DFT results

formula	space group	system	theory	result
Al2SbAs	C2	hydrogen interstitial	the study of a defect (r²SCAN+rVV10, against HSE06's band edges)	E_form (mid-gap Fermi level, growth conditions favoring the defect) 1.53 eV
MgCd2ZnTe4 (magnesium cadmium zinc telluride)	I-4	substitutional phosphorus on the tellurium site	the study of a defect (r²SCAN+rVV10, against HSE06's band edges)	E_form (mid-gap Fermi level, growth conditions favoring the defect) 0.62 eV
BaBi2S4	Pnma	Pb on Bi's site	the study of a defect (r²SCAN, against HSE06's band edges)	E_form (mid-gap Fermi level, growth conditions favoring the defect) 0.10 eV
GaHoPO	P6_3/mmc	hydrogen interstitial	the study of a defect (r²SCAN, against HSE06's band edges)	E_form (mid-gap Fermi level, growth conditions favoring the defect) 0.75 eV; formation energy of interstitial H⁺ with the Fermi level at the valence band maximum 0.80 eV